Calculated properties

When the reaction Hf(OiPr)4 → Hf(OiPr)3* + OiPr* (Hf(OiPr)4 = tetraisopropoxohafnium) at a full inhibitor layer of butanethiol (bound by BuSH → C4H9* + S* + ½ H2; 2.7 per nm²) on W(110) (clean surface) (1.48 nm² cell, gas at 10 Pa) is calculated with transition-state theory on optB88-vdW//r²SCAN+rVV10 (remark: not checked against measurements; an unconfirmed saddle; the inhibitors move aside, over an unknown barrier; with estimated vibrations), the log kb (base 10, backward reaction, s⁻¹) at 250 °C is 3.0.